First-principles data

At the r²SCAN+rVV10 level, the reaction O-H* + SiH(NMe2)3 → O-SiH(NMe2)2* + HNMe2 (first ligand exchange) on α-cristobalite SiO2(101) with 4.9 single Si-OH groups per nm² (1.63 nm² surface cell) (remark: not checked against measurements) shows an adsorption energy before reaction (negative if bound) of -0.97 eV, a reaction energy (from the separated reactants to the separated products) of -1.17 eV, a reaction energy (from the separated reactants to the separated products, at the best site found) of -1.23 eV, a reaction energy (from the separated reactants to the adsorbed products, before desorption) of -1.52 eV and a desorption energy of the gaseous product of 0.35 eV.
According to r²SCAN+rVV10, the reaction BCl3(g) → BCl2* + Cl* (dissociative adsorption; BCl2 goes to the Si rest atom and Cl to the Si adatom) at an adatom and the nearest rest atom (bare Si and bare Si) on clean Si(111)-2×2 with adatoms (1.54 nm² supercell) (remark: not checked against measurements) has an adsorption energy before reaction (negative if bound) of -1.39 eV and a reaction energy (from the separated reactants to the product) of -2.13 eV.
According to r²SCAN+rVV10, the reaction SiHCl3(g) → SiHCl2* + Cl* (dissociative adsorption; SiHCl2 goes to the Ge atom and Cl to the Si atom) at the two atoms of one dimer (bare Ge and bare Si) on otherwise H-terminated Ge(001)-(2×1) (2.56 nm² surface cell) (remark: not checked against measurements) has an adsorption energy before reaction (negative if bound) of -0.43 eV and a reaction energy (from the separated reactants to the product) of -2.12 eV.
At the RPBE//r²SCAN+rVV10 level, the reaction Ge2H6(g) → GeH3* + GeH3* (dissociative adsorption; the two halves go to facing atoms of two dimer rows) at whichever two nearby dimer atoms give the lowest path (bare Ge and bare Ge) on 2×1 reconstruction of the clean Ge(001) surface (2.56 nm² surface cell) (remark: not checked against measurements) shows an adsorption energy before reaction (negative if bound) of 0.21 eV, a reaction energy (from the separated reactants to the product) of -0.60 eV and a reaction energy (from the separated reactants to the product, at the best site found) of -1.05 eV.
At the HSE06-D3(BJ)//r²SCAN+rVV10 level, the etch step (*N)3Si(NH2) + HF(g) → (*N)2SiF(NH2) + *NH (HF breaking the Si-N back bond, with a neighbouring group of the surface as the proton's relay) on NH2/NH-terminated β-Si3N4(10-10) (4.5 NH2/nm², 4.5 NH/nm²) (1.32 nm² surface cell) (remark: not checked against measurements) shows an adsorption energy before reaction (negative if bound) of -0.85 eV, a reaction energy (from the separated reactants to the product) of -0.28 eV and a reaction energy (from the separated reactants to the product, at the best site found) of -0.63 eV.
At the rev-vdW-DF2//r²SCAN+rVV10 level, the ligand transfer F* + SiCl4 → Cl* + SiFCl3, which hands Cl to a top Hf atom (originally bonded to 5 F and 3 O) on fluorinated m-HfO2(-111) with 18.3 F/nm² (1.31 nm² surface cell) (remark: not checked against measurements; the starting site has a lower form; the surface is metastable, as it has a lower form) shows an adsorption energy before reaction (negative if bound) of -0.35 eV, a reaction energy (from the separated reactants to the adsorbed products, before desorption) of 0.08 eV and a reaction energy (from the separated reactants to the separated products, in the surface's lowest form found) of -0.07 eV.